With r2SCAN, we obtain for tetragonal Zr₄RuZn₃ intermetallic (#123) an absorptive part ε2 of the interband dielectric function averaged from 800 to 2500 nm of 35.